{"compound": "wurtzite GaN", "space_group": "P63mc", "system": "Sn-Cd pair (SnGa–CdGa), charge +1, spin 1/2, about Cs symmetry, nucleus: Ga with 4 N at 1.93 to 1.95 Å, 1.95 Å from the atom with the most spin, mean of 2 alike", "method": "DD-PBE0 on HSE06 geometries", "remark": "the isotropic part lacks core polarization", "⁶⁹Ga isotropic hyperfine coupling [MHz]": -80.5, "⁶⁹Ga anisotropic hyperfine parameter b (A∥ = a + 2b) [MHz]": 1.67}